r2SCAN meta-GGA predicts that Al substituting for Co (site 2 of 3) in Fe7Co5Ni2 [P4/mmm] (10% Al) has a lattice constant a of 2.793 Å, a lattice constant c of 20.74 Å, a mean distance from the doped site to its 8 nearest neighbours of 2.517 Å and a change in volume per atom of 0.841 %.